According to r2SCAN, against HSE06's band edges, interstitial H in CdAlSbSe (R3m) has a defect's donor level, below the conduction-band bottom of 0.30 eV, a defect's acceptor level, above the valence-band top of 0.93 eV, a defect's deepest level, from the nearer band edge of 0.30 eV and a formation energy of interstitial H⁺ at the valence-band top of 1.04 eV.